Computed values

Calculations on TiVN2 (I41/amd, no. 141) with DFT (r2SCAN) yield a magnetization M of 0.00 Bohr magnetons per atom.
With r²SCAN+U, we obtain for Mn2FeAlO6 (R3, no. 146) (remark: the magnetic order is undecided) a magnetization M of 0.00 Bohr magnetons per atom.
Calculations on MgFeGa (I4/mmm, no. 139) with DFT (r2SCAN) yield a magnetization M of 0.89 Bohr magnetons per atom.
Calculations on Ru3Pd (P63/mmc, no. 194) with DFT (r2SCAN) yield a magnetization M of 0.00 Bohr magnetons per atom.
Calculations on Sm2MgSnO6 (P21/c, no. 14) with DFT (r2SCAN) (remark: 4f moments left out) yield a magnetization M of 0.00 Bohr magnetons per atom.
With r²SCAN+rVV10, we obtain for GaHfF7 (Pmna) a magnetization M of 0.00 Bohr magnetons per atom.
Calculations on eta-carbide Mo3Mn3C with DFT (r2SCAN) yield a magnetization M of 0.41 Bohr magnetons per atom.
Calculations on GaZr2MoN5 (P3, no. 143) with DFT (r2SCAN) yield a magnetization M of 0.00 Bohr magnetons per atom.
With DFT (r2SCAN), we obtain for AlMo4N5 (R-3m, no. 166) a magnetization M of 0.00 Bohr magnetons per atom.
Calculations on K7Nb4Se12 (P-62m, no. 189) with r²SCAN+rVV10 (remark: the magnetic order is undecided) yield a magnetization M of 0.13 Bohr magnetons per atom.
With r²SCAN+rVV10, we obtain for ScAg3GaBi3 (P63/mmc, no. 194) a magnetization M of 0.00 Bohr magnetons per atom.
Calculations on Sb2SiTe5 (P-1, no. 2) with r²SCAN+rVV10 yield a magnetization M of 0.00 Bohr magnetons per atom.
Calculations on Ta2Zn4N (P312, no. 149) with DFT (r2SCAN) yield a magnetization M of 0.00 Bohr magnetons per atom.
With r²SCAN+rVV10, we obtain for NiSi2Se5F (P1) a magnetization M of 0.01 Bohr magnetons per atom.
Calculations on Mn3FeIrPd3 (P4mm) with DFT (r2SCAN) (remark: the magnetic order is undecided) yield a magnetization M of 1.02 Bohr magnetons per atom.
With DFT (r2SCAN), we obtain for Ba3Zn2O5 (Pbca, no. 61) a magnetization M of 0.00 Bohr magnetons per atom.